Computed values

* 4H-SiC (space group P63mc), Si on C's site, 4H polytype, charge +1, spin 1/2, on the quasi-cubic site of C, about C1 symmetry, nucleus: C with 4 Si at 1.85 to 1.90 Å, 3.18 Å from the atom with the most spin: DFT-HSE06 ¹³C hyperfine tensor eigenvalue with the smallest absolute value 0.45 MHz, ¹³C hyperfine principal value A_2 (intermediate in magnitude) 0.83 MHz, largest-magnitude principal component of the carbon-13 HFC tensor 11.7 MHz, core-polarization contribution to the ¹³C isotropic hyperfine coupling constant -3.93 MHz